Calculated properties

1. baddeleyite-type HfO2, H–C complex (H_i–C_O), charge 0, spin 1/2, on the O site with 3 Hf at a mean 2.08 Å, about C1 symmetry, nucleus: Hf with 6 O at 2.03 to 2.27 Å and 1 C at 2.30 Å, 2.3 Å from the atom with the most spin: DD-PBE0 on HSE06 geometries (remark: this charge is never the stable one; the isotropic part lacks core polarization) isotropic hyperfine coupling constant of ¹⁷⁷Hf 58.0 MHz, ¹⁷⁷Hf dipolar HFC A_dip (A∥ = A_iso + 2A_dip) 5.86 MHz